Compound  Space group  System  Functional  Remark  Surface energy [J m⁻²]
CaMnF<sub>6</sub>  No. 225  (001)-oriented surface, thickness t = 8.1 Å  PBEsol+U  doubtful: it includes the strain energy of another functional's geometry  0.32